Simulation summary

With PBE+D3, we obtain for ordered In0.5Ga0.25Al0.25Sb0.375As0.625 (Amm2, orthorhombic) a computed band gap of 0.00 eV.